DFT results

When the (Ge(Zr)–Y(Zr)) defect complex in monoclinic zirconium oxide (charge 0, spin 1/2, about C1 symmetry, nucleus: Zr with 7 O at 2.02 to 2.36 Å, 2.12 Å from the atom with the most spin) is calculated with r2SCAN on HSE06 geometries (remark: a lower, rearranged state exists; the isotropic part lacks core polarization; in a test radical the isotropic part was over 25% off the all-electron value), the ⁹¹Zr anisotropic hyperfine coupling constant b (A∥ = a + 2b) is -0.90 MHz.